Relaxed structures from a DFT study of these cases:
- C on O's site with added H near the interface of amorphous HfO2 on amorphous InGa3Zn2O8
- C on O's site near the interface of amorphous HfO2 on amorphous InGa3Zn2O8

They can include metastable forms and reference structures, such as a clean host or a free molecule. Learned potentials proposed many of the starting structures, and made any amorphous part.

A periodic cell (CGa30HHf40In10O159Zn20, charge +2, net moment 1 μB), relaxed in r2SCAN:
261
Lattice="11 0 0 0 11 0 0 0 25.96" pbc="T T T"
O 8.216 1.331 0.01
Ga 0.859 4.873 0.216
O 0.609 1.314 0.373
Ga 1.853 9.376 0.51
O 4.289 0.024 0.668
O 0.661 8.007 0.672
O 4.507 5.78 0.809
Zn 4.799 1.918 0.97
O 10.212 5.853 0.951
O 3.465 8.483 0.959
In 9.76 2.422 1.091
O 7.764 9.813 1.305
Zn 7.281 0.742 1.637
In 9.881 9.893 1.645
O 1.772 5.579 1.733
O 7.273 5.99 1.698
Zn 7.031 7.982 1.706
O 1.054 10.373 1.921
Zn 5.679 4.651 2.03
Ga 1.437 1.324 2.077
Ga 4.502 9.785 2.071
O 3.185 2.051 2.177
O 6.172 2.719 2.161
O 0.617 3.072 2.316
Ga 0.399 6.95 2.274
O 9.61 7.952 2.444
O 9.414 0.776 2.501
Zn 2.643 3.896 2.541
Ga 8.948 5.546 2.507
In 3.405 6.817 2.539
O 8.937 3.683 2.588
O 5.853 0.06 2.915
O 5.237 8.092 2.884
O 1.677 7.977 3.191
O 4.188 4.902 3.384
O 3.387 10.225 3.492
Zn 7.533 2.797 3.574
O 10.633 5.783 3.589
Zn 4.135 1.054 3.68
Ga 1.556 9.781 3.719
Ga 0.16 4.056 3.826
O 1.236 0.856 4.013
O 8.192 6.138 4.22
O 10.711 9.647 4.445
Ga 6.887 10.661 4.376
In 9.33 7.911 4.513
O 7.353 8.906 4.544
In 10.15 0.773 4.552
O 1.916 3.954 4.623
Ga 5.769 7.905 4.641
O 8.084 1.028 4.876
O 3.091 6.725 4.907
O 10.344 2.937 5.042
O 6.763 3.537 5.133
Ga 3.437 4.965 5.146
O 3.865 1.947 5.319
Ga 7.287 5.217 5.492
O 5.839 6.349 5.577
In 1.861 2.004 5.677
O 5.983 0.189 5.868
O 2.048 9.624 6.009
Zn 5.205 2.998 6.131
O 4.71 8.569 6.148
Ga 2.887 7.905 6.21
O 9.781 7.917 6.513
O 10.768 0.444 6.61
Zn 10.975 9.459 6.587
Ga 7.489 1.145 6.713
Ga 10.289 3.455 6.811
O 4.053 4.49 6.834
Ga 4.698 10.351 6.842
C 2.729 10.5 6.895
O 0.995 2.889 7.317
O 7.873 5.212 7.26
O 10.452 5.207 7.261
Zn 5.684 7.152 7.327
O 6.245 2.244 7.601
O 8.986 2.346 7.565
Ga 9.075 6.637 7.644
O 1.972 7.452 7.719
O 8.246 10.784 7.806
H 3.754 2.48 8.229
O 7.373 7.636 8.187
Ga 9.895 0.555 8.256
Zn 0.854 5.906 8.277
O 5.679 10.277 8.417
In 7.571 3.614 8.689
Ga 4.092 4.81 8.746
O 0.21 9.838 8.665
Ga 2.051 10.368 8.737
O 4.481 6.758 8.803
Ga 7.367 9.402 8.813
O 3.512 2.961 9.03
Zn 5.759 1.138 9.148
Zn 1.373 2.617 9.075
O 10.133 6.89 9.241
O 5.861 4.65 9.495
Ga 2.759 7.444 9.466
O 2.343 5.488 9.581
O 3.281 9.236 9.623
O 1.868 0.8 9.86
Ga 10.616 8.683 10.022
O 9.926 1.039 10.06
O 7.188 2.004 10.115
O 8.842 9.362 10.129
In 6.246 6.653 10.157
O 8.758 4.171 10.425
O 6.322 8.858 10.437
O 4.72 0.662 10.63
O 1.232 7.798 10.598
Ga 9.479 5.86 10.71
Ga 4.712 9.828 10.697
O 1.115 3.121 10.832
Ga 8.34 0.893 11.044
Zn 0.504 0.39 11.162
In 3.245 1.964 11.157
O 8.061 6.874 11.152
Ga 1.819 4.817 11.435
Zn 7.251 3.438 11.61
O 3.537 3.998 11.564
O 10.91 5.268 11.684
Ga 7.849 8.819 11.678
O 5.006 6.661 11.833
O 0.016 9.586 11.849
In 10.264 3.108 12.077
O 7.615 10.684 12.221
O 4.476 9.348 12.418
O 8.372 2.074 12.519
Ga 4.701 5.021 12.49
Ga 1.074 8.019 12.486
O 10.989 1.252 12.829
O 2.059 6.29 12.787
O 2.787 0.905 12.874
O 6.194 4.092 12.969
Zn 5.643 8.003 13.192
O 1.274 3.7 13.348
O 10.531 7.373 13.386
O 7.538 8.23 13.371
Zn 10.34 10.386 13.481
Zn 3.403 10.193 13.654
O 9.674 4.172 13.829
Hf 0.207 5.498 13.882
O 2.061 8.584 14.039
Hf 7.387 0.782 14.111
Hf 1.581 1.915 14.112
O 4.244 5.215 14.323
Zn 8.881 7.449 14.524
O 5.716 2.009 14.726
Hf 3.144 6.908 14.7
O 8.892 10.645 14.748
O 4.889 7.908 14.969
O 0.503 10.756 15.045
Hf 5.672 3.998 15.055
O 8.462 2.111 15.344
O 6.09 10.591 15.257
O 1.631 5.658 15.355
O 3.054 2.441 15.485
O 3.242 10.579 15.525
O 7.281 5.031 15.592
O 10.041 5.928 15.619
O 0.427 2.147 15.768
Hf 9.086 4.07 15.824
Hf 9.934 0.829 16.105
Hf 4.589 0.948 16.127
O 7.927 7.838 16.159
Hf 1.526 9.436 16.169
Hf 6.15 8.842 16.41
O 2.681 7.662 16.589
O 10.965 8.082 16.7
O 5.361 3.967 17.038
O 10.936 4.09 17.052
Hf 0.656 6.179 17.074
Hf 1.826 2.972 17.152
O 10.121 10.364 17.498
O 5.963 1.225 17.599
O 5.46 7.2 17.563
O 8.414 4.266 17.743
Hf 9.117 8.476 17.736
Hf 6.829 5.633 17.796
O 3.493 1.846 17.88
O 9.519 1.82 17.881
O 4.91 9.749 17.866
O 7.475 9.686 17.871
O 2.132 10.057 17.908
O 2.167 4.813 18.003
Hf 3.666 8.091 18.422
O 1.048 1.773 18.578
O 8.223 6.838 18.696
Hf 5.274 2.842 18.793
Hf 10.045 3.635 18.904
O 10.737 5.748 18.907
O 1.644 7.504 18.98
Hf 10.072 0.407 19.248
Hf 6.4 10.934 19.181
Hf 2.681 0.478 19.312
O 6.07 4.774 19.422
O 10.124 8.419 19.535
O 3.827 6.456 19.661
O 6.911 2.107 19.806
Hf 1.779 5.613 19.907
O 4.637 0.929 19.983
O 3.272 9.418 20.087
O 8.342 10.802 20.086
O 0.78 10.783 20.181
O 0.731 3.89 20.323
O 8.873 4.521 20.31
O 4.177 3.434 20.42
Hf 9.456 6.496 20.448
O 9.86 2.067 20.46
Hf 0.959 8.763 20.492
O 6.123 9.716 20.871
O 2.383 1.567 21.135
Hf 4.741 5.322 21.148
Hf 7.607 3.25 21.289
O 0.397 6.776 21.267
O 8.051 7.67 21.336
Hf 0.581 2.265 21.496
O 2.657 5.578 21.734
Hf 8.071 9.624 21.758
Hf 4.376 9.034 21.861
O 10.243 9.487 21.875
Hf 4.225 1.998 21.975
O 6.634 4.902 21.988
O 5.273 7.161 22.023
O 2.288 8.423 22.124
O 6.232 2.143 22.538
O 4.282 10.958 22.529
O 9.119 5.728 22.568
O 8.714 2.758 22.937
O 4.234 3.959 22.885
Hf 7.204 6.68 22.958
Hf 1.631 6.753 23.046
O 0.528 3.449 23.114
O 0.435 0.936 23.223
O 7.053 8.753 23.406
O 8.652 10.726 23.466
Hf 10.655 10.153 23.673
Hf 9.716 4.3 23.82
O 0.31 8.203 23.886
O 3.197 1.728 24.022
O 4.213 8.91 24.025
Hf 7.12 2.212 24.41
O 3.081 6.319 24.414
O 0.303 5.777 24.51
O 5.769 5.949 24.505
Hf 3.958 10.864 24.549
O 6.128 0.303 24.737
Hf 1.297 2.165 24.658
Hf 4.135 4.458 24.75
O 8.364 6.862 24.791
O 1.953 10.349 24.943
O 8.056 3.986 25.016
Hf 7.489 9.862 25.07
Hf 10.213 7.359 25.336
O 5.45 3.016 25.393
Hf 4.571 7.434 25.365
O 10.693 3.497 25.527
O 2.337 3.816 25.535
O 9.652 9.457 25.469
Zn 7.263 5.541 25.784
O 6.186 8.44 25.941

A periodic cell (CGa30HHf40In10O159Zn20, charge +2, net moment 1 μB), relaxed in r2SCAN:
261
Lattice="11 0 0 0 11 0 0 0 25.96" pbc="T T T"
O 6.321 8.419 0.051
Ga 0.898 4.876 0.186
O 0.639 1.317 0.33
Ga 1.873 9.364 0.554
O 4.337 10.994 0.644
O 4.578 5.754 0.732
O 0.585 8.074 0.817
Zn 4.842 1.898 0.943
O 3.512 8.459 0.915
O 10.329 5.862 0.964
In 9.803 2.424 1.08
O 7.795 9.961 1.338
Zn 7.357 0.852 1.705
O 1.893 5.532 1.666
O 7.254 5.851 1.722
Zn 7.159 7.985 1.798
In 9.863 9.844 1.86
O 1.094 10.373 1.939
Ga 1.461 1.282 2.062
O 3.21 2.027 2.102
O 6.331 2.64 2.097
Zn 5.751 4.584 2.052
Ga 4.554 9.746 2.055
O 0.671 3.044 2.309
Ga 0.606 6.817 2.272
O 9.107 7.79 2.359
O 9.373 0.914 2.543
Ga 8.982 5.711 2.517
In 3.538 6.755 2.501
Zn 2.654 3.849 2.579
O 9.157 3.796 2.66
O 5.865 0.022 2.919
O 5.28 8.05 2.904
O 1.823 7.902 3.136
O 4.271 4.858 3.339
O 3.415 10.19 3.441
Zn 7.678 2.912 3.518
Zn 4.176 0.984 3.594
O 10.715 5.863 3.596
Ga 0.03 4.043 3.758
Ga 1.601 9.693 3.769
O 1.214 0.82 4.006
O 10.415 9.641 3.999
O 8.29 6.077 4.31
Ga 6.852 10.598 4.385
O 1.935 4.042 4.535
In 9.243 7.924 4.547
In 10.156 0.76 4.627
Ga 5.662 7.854 4.713
O 7.258 8.846 4.656
O 8.104 0.84 5.03
O 6.837 3.551 5.043
O 3.286 6.661 4.973
O 3.945 2.096 5.056
Ga 3.558 4.87 5.133
O 10.451 2.966 5.155
In 1.943 2.099 5.478
Ga 7.367 5.181 5.569
O 1.675 9.29 5.611
O 5.929 6.328 5.66
O 5.896 0.058 5.9
Zn 5.386 2.778 6.049
Ga 2.729 7.918 6.117
O 4.621 8.521 6.272
O 10.79 0.322 6.644
O 9.765 7.924 6.568
Zn 0.05 9.388 6.709
Ga 7.423 0.757 6.803
O 4.228 4.262 6.765
Ga 10.607 3.534 6.938
Ga 4.766 10.193 7.06
H 3.433 1.328 7.25
O 1.314 2.892 7.258
O 8.05 5.137 7.304
Zn 5.664 7.113 7.377
C 3.262 0.281 7.52
O 6.514 2.18 7.525
O 10.675 5.288 7.452
Ga 9.207 6.587 7.726
O 1.988 7.715 7.823
O 9.456 2.414 7.856
O 8.405 10.682 7.94
Ga 10.006 0.608 8.331
O 7.395 7.54 8.319
O 5.9 10.28 8.52
O 2.431 0.116 8.578
Ga 4.449 4.407 8.627
Zn 0.972 6.123 8.558
In 7.86 3.47 8.69
O 4.569 6.322 8.733
Zn 2.09 2.254 8.788
O 0.198 9.782 8.85
Ga 7.442 9.314 8.948
Ga 2.013 9.23 9.004
Zn 5.56 1.265 9.095
O 3.985 2.678 9.193
O 10.157 6.943 9.459
O 6.139 4.43 9.585
O 3.706 8.774 9.64
O 2.315 5.315 9.742
O 7.187 1.858 10.057
In 6.369 6.487 10.129
Ga 3.285 6.943 10.089
O 9.896 0.957 10.235
Ga 10.52 8.723 10.212
O 8.777 9.354 10.349
O 1.481 7.986 10.547
O 1.523 2.327 10.616
O 8.716 4.197 10.598
O 6.353 8.672 10.591
O 4.875 0.464 10.775
Ga 4.807 9.65 10.839
Ga 9.616 5.914 11.015
Ga 8.2 0.706 11.076
Ga 1.775 4.185 11.226
Zn 0.572 0.605 11.289
In 3.555 1.847 11.307
O 8.025 6.757 11.326
Zn 6.923 3.405 11.382
O 4.605 6.554 11.385
O 0.058 4.775 11.472
O 3.512 3.834 11.769
Ga 7.811 8.617 11.847
O 0.094 9.644 11.92
In 9.824 3.03 12.049
Ga 1.126 8.006 12.444
O 7.558 10.538 12.37
O 7.99 2.012 12.528
Ga 4.499 5.151 12.521
O 10.506 6.998 12.604
O 4.355 9.271 12.57
O 2.431 0.718 12.705
O 6.081 4.249 12.827
O 10.713 1.345 12.905
O 2.165 6.416 12.896
O 1.337 3.615 13.251
Zn 10.232 10.423 13.483
O 7.547 8.134 13.594
O 9.681 4.221 13.733
Hf 0.354 5.412 13.708
Zn 5.787 8.849 13.726
Zn 3.126 10.157 13.681
Hf 7.319 0.831 14.142
Hf 1.415 1.844 14.112
O 1.824 8.62 14.159
O 4.327 5.355 14.379
O 5.615 2.05 14.691
Zn 8.401 6.855 14.727
Hf 3.106 6.985 14.765
O 8.85 10.69 14.807
Hf 5.819 4.086 14.934
O 0.506 10.956 15.052
O 4.808 8.018 15.158
O 5.999 10.532 15.185
O 8.359 2.178 15.341
O 7.466 5.109 15.322
O 1.659 5.607 15.339
O 10.131 5.969 15.42
O 2.874 2.358 15.462
O 0.133 2.425 15.614
O 3.172 10.596 15.552
Hf 9.273 4.025 15.775
Hf 9.871 0.904 16.107
Hf 4.5 1.005 16.119
Hf 1.37 9.534 16.266
O 7.751 7.646 16.427
O 2.509 7.702 16.642
Hf 6.091 8.887 16.612
O 10.856 8.104 16.706
O 5.515 4.08 16.927
Hf 0.681 6.255 17.042
Hf 1.797 3.087 17.119
O 10.968 4.21 17.085
O 10.27 10.424 17.461
O 5.919 1.269 17.554
O 8.454 4.42 17.601
O 5.364 7.276 17.677
Hf 6.878 5.783 17.774
Hf 9.11 8.521 17.804
O 9.464 1.889 17.871
O 3.503 2 17.863
O 7.534 9.832 17.853
O 2.163 10.115 17.937
O 2.19 4.897 18.009
O 4.907 9.827 17.984
O 1.033 1.812 18.439
Hf 3.578 8.178 18.483
Hf 5.306 2.966 18.725
O 8.216 6.929 18.812
Hf 10.023 3.721 18.904
O 10.732 5.854 18.892
O 1.599 7.612 19.034
Hf 6.409 0.06 19.239
Hf 10.069 0.463 19.24
Hf 2.685 0.58 19.317
O 6.045 4.907 19.351
O 10.112 8.559 19.564
O 6.919 2.189 19.744
O 3.765 6.556 19.717
Hf 1.751 5.7 19.929
O 4.638 0.996 19.97
O 3.232 9.516 20.129
O 8.364 10.886 20.132
O 8.814 4.582 20.226
O 0.776 10.896 20.185
O 0.7 3.947 20.275
O 9.866 2.137 20.43
O 4.254 3.496 20.403
Hf 9.467 6.545 20.481
Hf 0.952 8.864 20.579
O 6.16 9.816 20.929
O 2.377 1.708 21.088
Hf 4.739 5.386 21.155
Hf 7.615 3.298 21.297
O 0.406 6.854 21.288
O 8.097 7.754 21.363
Hf 0.554 2.337 21.523
O 2.637 5.593 21.748
Hf 8.115 9.694 21.828
O 6.644 4.947 21.948
Hf 4.389 9.094 21.872
O 10.303 9.54 21.947
Hf 4.233 2.067 21.983
O 5.319 7.227 22.012
O 2.308 8.472 22.166
O 4.244 0.016 22.51
O 6.252 2.167 22.488
O 9.136 5.721 22.455
O 8.723 2.85 22.932
O 4.268 4.017 22.883
Hf 7.252 6.712 22.948
O 0.486 3.518 23.114
Hf 1.66 6.789 23.088
O 0.472 0.969 23.21
O 7.221 8.746 23.513
O 8.7 10.807 23.511
Hf 10.703 10.193 23.769
Hf 9.671 4.423 23.886
O 3.195 1.76 24.008
O 0.344 8.234 23.961
O 4.328 8.963 24.014
Hf 7.152 2.21 24.397
O 3.142 6.391 24.408
O 0.338 5.819 24.513
O 5.835 5.99 24.46
Hf 3.955 10.902 24.549
Hf 1.296 2.223 24.641
O 6.12 0.341 24.693
O 8.519 6.585 24.728
Hf 4.176 4.505 24.776
O 1.97 10.302 24.951
O 8.06 3.942 25.074
Hf 7.54 9.978 25.166
O 5.463 3.024 25.379
Hf 10.225 7.391 25.402
Hf 4.677 7.484 25.352
O 10.704 3.523 25.523
O 2.361 3.855 25.468
O 9.646 9.441 25.514
Zn 7.234 5.508 25.81
O 8.265 1.302 25.896

A periodic cell (CGa30HHf40In10O159Zn20, charge +2, net moment 1 μB), relaxed in r2SCAN:
261
Lattice="11 0 0 0 11 0 0 0 25.96" pbc="T T T"
O 8.194 1.331 0.037
Ga 0.858 4.86 0.209
O 0.582 1.293 0.366
Ga 1.854 9.364 0.507
O 4.332 0.008 0.675
O 0.633 8.017 0.68
O 4.5 5.774 0.813
O 10.207 5.845 0.946
Zn 4.832 1.908 0.959
O 3.459 8.462 0.953
In 9.753 2.411 1.089
O 7.785 9.764 1.297
In 9.9 9.859 1.637
Zn 7.324 0.671 1.667
O 1.766 5.566 1.725
O 7.272 5.973 1.698
Zn 7.032 7.955 1.7
O 1.06 10.361 1.92
Zn 5.661 4.66 2.04
Ga 1.423 1.309 2.066
O 3.166 2.047 2.119
Ga 4.53 9.745 2.054
O 6.111 2.742 2.217
O 0.609 3.052 2.315
Ga 0.389 6.929 2.274
O 9.412 0.744 2.496
Zn 2.646 3.886 2.538
Ga 8.946 5.536 2.514
In 3.4 6.814 2.535
O 9.605 7.928 2.461
O 8.93 3.67 2.589
O 5.886 0.036 2.934
O 5.25 8.075 2.896
O 1.671 7.955 3.183
O 4.163 4.915 3.401
O 3.398 10.187 3.463
Zn 4.131 1.024 3.565
Zn 7.522 2.793 3.571
O 10.63 5.756 3.588
Ga 1.568 9.761 3.711
Ga 0.161 4.033 3.823
O 1.24 0.837 4.01
O 8.19 6.133 4.228
O 10.72 9.629 4.442
Ga 6.88 10.68 4.437
In 10.157 0.755 4.547
In 9.312 7.913 4.523
O 1.913 3.953 4.627
O 7.341 8.921 4.599
Ga 5.754 7.919 4.671
O 8.095 1.046 4.879
O 3.108 6.773 4.932
O 10.362 2.915 5.048
O 3.859 1.845 5.221
O 6.799 3.528 5.17
Ga 3.396 5.007 5.162
Ga 7.293 5.226 5.515
O 5.832 6.346 5.582
In 1.895 1.987 5.673
Zn 5.12 3.004 5.907
O 6.027 0.25 5.95
O 2.06 9.621 6.015
O 4.737 8.598 6.205
Ga 2.915 7.921 6.265
O 9.824 7.886 6.511
O 10.71 0.41 6.62
Zn 0.006 9.439 6.557
Ga 7.548 1.202 6.736
Ga 10.353 3.411 6.82
O 4.036 4.444 6.808
Ga 4.704 10.406 6.893
C 2.726 10.505 6.909
O 1.025 2.808 7.329
O 7.866 5.271 7.287
Zn 5.675 7.1 7.35
O 10.42 5.132 7.398
O 6.065 2.285 7.548
O 8.921 2.395 7.511
Ga 9.064 6.689 7.683
O 1.98 7.434 7.749
O 8.222 10.818 7.84
H 5.916 3.153 7.976
O 7.355 7.697 8.175
Ga 9.938 0.407 8.311
Zn 0.85 5.887 8.328
O 5.631 10.423 8.497
O 0.206 9.831 8.679
In 7.869 3.707 8.788
Ga 4.088 4.636 8.774
O 4.486 6.636 8.819
Ga 7.298 9.46 8.833
Ga 2.078 10.333 8.76
Zn 1.714 2.6 9.031
O 3.727 2.814 9.137
Zn 5.464 1.341 9.238
O 10.133 6.915 9.272
O 5.988 4.583 9.385
Ga 2.79 7.389 9.49
O 2.338 5.443 9.601
O 3.33 9.187 9.595
O 1.92 0.737 9.902
O 7.161 2.058 10.029
O 9.888 1.044 10.056
In 6.25 6.618 10.135
Ga 10.62 8.696 10.064
O 8.83 9.375 10.125
O 6.3 8.838 10.433
O 8.839 4.188 10.559
O 1.256 7.803 10.609
Ga 4.707 9.827 10.725
O 1.122 3.098 10.779
Ga 9.525 5.916 10.784
O 4.818 0.646 10.872
Ga 8.27 0.9 10.999
O 8.054 6.874 11.141
Zn 0.505 0.437 11.157
In 3.281 1.972 11.196
Ga 1.824 4.769 11.443
Zn 7.186 3.405 11.604
O 3.537 4.004 11.656
O 10.96 5.287 11.701
Ga 7.831 8.825 11.665
O 5.035 6.643 11.816
O 0.026 9.594 11.845
In 10.259 3.11 12.052
O 7.576 10.684 12.195
O 4.377 9.252 12.409
O 8.328 2.064 12.489
Ga 4.694 5.045 12.54
Ga 1.091 8.014 12.498
O 10.951 1.26 12.825
O 2.083 6.301 12.822
O 2.745 0.891 12.891
O 6.206 4.119 12.982
Zn 5.635 7.998 13.186
O 1.267 3.693 13.335
O 10.518 7.359 13.359
O 7.53 8.232 13.359
Zn 10.333 10.395 13.466
Zn 3.391 10.192 13.651
O 9.681 4.17 13.822
Hf 0.222 5.492 13.887
Hf 7.366 0.783 14.089
Hf 1.543 1.905 14.114
O 2.025 8.587 14.08
O 4.268 5.229 14.373
Zn 8.879 7.447 14.51
O 5.691 2.01 14.713
Hf 3.139 6.912 14.717
O 8.88 10.652 14.722
O 4.887 7.915 14.969
O 0.501 10.788 15.041
Hf 5.706 4 15.06
O 6.08 10.592 15.248
O 8.431 2.117 15.332
O 1.639 5.639 15.372
O 3.01 2.414 15.494
O 3.245 10.563 15.53
O 7.306 5.037 15.601
O 10.054 5.924 15.62
O 0.367 2.184 15.758
Hf 9.109 4.061 15.825
Hf 9.908 0.833 16.094
Hf 4.574 0.95 16.12
O 7.931 7.847 16.145
Hf 1.511 9.445 16.164
Hf 6.147 8.842 16.402
O 2.668 7.661 16.602
O 10.961 8.082 16.697
O 5.373 3.961 17.039
O 10.94 4.099 17.072
Hf 0.662 6.184 17.081
Hf 1.808 2.971 17.152
O 10.123 10.364 17.483
O 5.951 1.218 17.594
O 5.463 7.195 17.558
O 8.42 4.263 17.745
Hf 9.116 8.475 17.728
Hf 6.833 5.628 17.797
O 9.504 1.82 17.875
O 3.485 1.851 17.885
O 4.914 9.739 17.873
O 7.478 9.689 17.861
O 2.129 10.053 17.91
O 2.172 4.804 18.012
Hf 3.667 8.087 18.421
O 1.033 1.76 18.57
O 8.226 6.838 18.691
Hf 5.27 2.836 18.789
Hf 10.038 3.634 18.909
O 10.74 5.747 18.916
O 1.643 7.497 18.983
Hf 10.07 0.404 19.236
Hf 6.396 10.928 19.173
Hf 2.679 0.472 19.308
O 6.072 4.767 19.425
O 10.125 8.418 19.529
O 3.83 6.455 19.663
O 6.908 2.101 19.8
Hf 1.778 5.604 19.908
O 4.635 0.922 19.982
O 3.267 9.415 20.087
O 8.342 10.795 20.081
O 0.773 10.783 20.184
O 0.731 3.88 20.326
O 8.873 4.522 20.323
O 4.177 3.428 20.421
Hf 9.457 6.498 20.448
O 9.854 2.061 20.454
Hf 0.958 8.76 20.488
O 6.12 9.707 20.864
O 2.384 1.558 21.133
Hf 4.743 5.316 21.145
Hf 7.601 3.243 21.285
O 0.395 6.773 21.271
O 8.046 7.662 21.336
Hf 0.58 2.248 21.49
O 2.658 5.571 21.733
Hf 8.063 9.618 21.75
Hf 4.374 9.026 21.859
O 10.234 9.47 21.874
Hf 4.225 1.988 21.971
O 6.634 4.895 21.99
O 5.27 7.152 22.028
O 2.288 8.416 22.121
O 6.232 2.135 22.536
O 4.286 10.949 22.53
O 9.119 5.732 22.591
O 8.715 2.743 22.929
O 4.233 3.949 22.884
Hf 1.633 6.747 23.042
Hf 7.201 6.673 22.961
O 0.535 3.427 23.113
O 0.438 0.919 23.22
O 7.038 8.746 23.399
O 8.644 10.719 23.461
Hf 10.646 10.143 23.666
Hf 9.725 4.279 23.809
O 0.32 8.2 23.891
O 3.206 1.718 24.027
O 4.205 8.899 24.023
Hf 7.126 2.196 24.406
O 3.078 6.301 24.413
O 0.301 5.767 24.505
O 5.77 5.936 24.511
Hf 3.974 10.856 24.551
O 6.139 0.289 24.726
Hf 1.3 2.142 24.659
Hf 4.133 4.44 24.747
O 8.342 6.892 24.811
O 8.066 3.976 25.009
O 1.972 10.357 24.959
Hf 7.488 9.835 25.065
Hf 10.209 7.346 25.326
O 5.465 3.008 25.389
Hf 4.565 7.419 25.356
O 10.694 3.484 25.523
O 2.334 3.801 25.529
O 9.649 9.45 25.456
Zn 7.272 5.523 25.783
O 6.156 8.45 25.956
